First-principles data

Crystal, Space group, Case, Method, Remark, Substitution energy [eV]
Sc4TiN4, I4/m, "Zr substituting for Sc, 1 in 16", SevenNet-0 (machine-learned potential), -, 0.5
Ag₂SnSe₃, Fdd2, "manganese replacing silver (Mn(Ag)) (site 1 of 3), 1-in-8 replacement", HSE06 hybrid DFT, doubtful: it includes the strain energy of another functional's geometry, -0.6
Cu₃AsS₄, P4̄3m, "iridium replacing copper (Ir(Cu)), 1-in-12 replacement", DFT (PBEsol), -, 1.2
Mg2AuIn, P4/mmm, "Ca substituting for Mg, 1 in 16", r2SCAN meta-GGA, -, -0.5
GeAs2Te4, R-3m, "Cl substituting for Te (6-fold site), 1 in 16", MACE-MPA-0 (machine-learned potential), doubtful: it includes the strain energy of another functional's geometry, -0.5
Pb2ZrTiO6, Cm, "Y substituting for Zr, 1 in 4", GAM, doubtful: it includes the strain energy of another functional's geometry, 2.0
ZnNi2Se4, I41/amd, "Al substituting for Zn, 1 in 4", OFR2, doubtful: it includes the strain energy of another functional's geometry, -0.4
pyrite-type palladium pernitride, Pa3̄, "ruthenium replacing palladium (Ru(Pd)), 1-in-16 replacement", optB88-vdW, doubtful: it includes the strain energy of another functional's geometry, -0.1
Pd20Te7, R-3, "Se substituting for Te (12-fold site), 1 in 14", HSE06 hybrid DFT, doubtful: it includes the strain energy of another functional's geometry, 1.0
Zn₃SSe₂, Cm, "antimony replacing selenium (Sb(Se)) (site 1 of 4), 1-in-12 replacement", HSE06 hybrid DFT, -, 3.2
HfZrSeTe3, Cm, "I substituting for Te (site 2 of 3), 1 in 18", HSE06+D3(BJ), doubtful: it includes the strain energy of another functional's geometry, -0.4
BaSi₂ (barium disilicide), P6/mmm, "europium replacing barium (Eu(Ba)), 1-in-12 replacement", HSE06 hybrid DFT, doubtful: it includes the strain energy of another functional's geometry, 0.1
WTi2C2Si, P63/mmc, "Sn substituting for Si, 1 in 8", r2SCAN meta-GGA, -, 0.5
Sn₂Si₂Ge₃, Cm, "antimony replacing silicon (Sb(Si)) (site 2 of 4), 1-in-12 replacement", optB88-vdW, doubtful: it includes the strain energy of another functional's geometry, 0.4
BaCa2Mg2Sn2, R-3m, "Zn substituting for Mg, 1 in 8", r2SCAN meta-GGA, -, 0.0
AuGa₂Se₄, P4̄2m, "iron replacing gallium (Fe(Ga)), 1-in-8 replacement", r2SCAN+rVV10, -, 1.7
α-PbO2, Pbcn, "Ga substituting for Pb, 1 in 8", r2SCAN+rVV10, -, -0.6
Nb2C, P-3m1, "Ru substituting for Nb, 1 in 18", SCAN+rVV10, doubtful: it includes the strain energy of another functional's geometry, 1.3
FeNiAs, P6̄2m, "copper replacing nickel (Cu(Ni)), 1-in-9 replacement", r2SCAN meta-GGA, not the ground state; doubtful: it relaxed to a cell whose proportions differ from the given one's by over 8%, 0.7
CrVO4-type aluminum orthophosphate, -, "germanium replacing phosphorus (Ge(P)), 1-in-8 replacement", PET-OMat-S (machine-learned potential), -, 4.3
Co2WSi2, I4/mmm, "Nb substituting for W, 1 in 5", r2SCAN meta-GGA, -, -2.3
MgCu2SiSe4, Pmn21, "In substituting for Si, 1 in 4", r2SCAN+rVV10, -, 0.1
Nb₃Si₂, P4/mbm, "strontium replacing niobium (Sr(Nb)) (6-fold site), 1-in-18 replacement", PET-OMat-S (machine-learned potential), -, 3.3
PtPd₂Al, Fmmm, "tin replacing aluminum (Sn(Al)), 1-in-8 replacement", PET-OMat-S (machine-learned potential), -, 1.0